Simulation summary

We ran PBE0-D3(BJ) on gaseous Y(SH)3 and found that its distance from the central Y to the ligand S atom is 2.544 Å, its intrinsic atomic orbital partial charge on the central yttrium is 1.18 e and its q_Bader(Y), central atom is 2.02 e.
We ran ωB97X-D3(BJ) on gaseous Y(SMe)3 (name: tris(methanethiolato)yttrium) and found that its centre-to-ligand Y–S distance is 2.518 Å and its bond angle ∠(S–Y–S) is 120 degrees.
When gaseous YS⁺ (singlet, cation of: yttrium monosulfide) is calculated with ωB97X-D3(BJ), the R_Y–S is 2.196 Å.